First-principles data

CsRb2Sb2Br9 (space group P-3m1) by r2SCAN+rVV10 (remark: has imaginary modes; without LO-TO splitting) → highest zone-center phonon frequency 214 cm-1
orthorhombic NbGaO₄ (space group #30), calculated at 300 K by DFT (r2SCAN) → median free path (heat carriers) 21 nm, median speed (heat carriers) 3.3 km/s, median lifetime (heat carriers) 4.9 ps